First-principles data

crystal & case & method & result \\
\hline
the reactant complex of the gas-phase ligand exchange Ti(N(CH3)2)3Cp + Zn(C2H5)2 → Ti(N(CH3)2)2(C2H5)Cp + Zn(N(CH3)2)(C2H5) & singlet & ωB97X-D3(BJ) & Ti-N distance (bond that the reaction breaks) 1.96 Å; Ti-N Mayer bond order (bond that the reaction breaks) 0.86; Zn-C distance (bond that the reaction breaks) 2.01 Å; Zn-C Mayer bond order (bond that the reaction breaks) 0.92; Ti-C distance (bond that the reaction forms) 3.85 Å; Ti-C Mayer bond order (bond that the reaction forms) 0.07 \\
the reactant complex of the gas-phase ligand exchange Ti(N(CH3)2)2Cl2 + BH3 → TiH(N(CH3)2)Cl2 + BH2N(CH3)2 & singlet & ωB97X-D3(BJ) & Ti-N distance (bond that the reaction breaks) 1.84 Å; Ti-N Mayer bond order (bond that the reaction breaks) 1.17; B-H distance (bond that the reaction breaks) 1.25 Å; B-H Mayer bond order (bond that the reaction breaks) 0.66; Ti-H distance (bond that the reaction forms) 1.93 Å; Ti-H Mayer bond order (bond that the reaction forms) 0.26 \\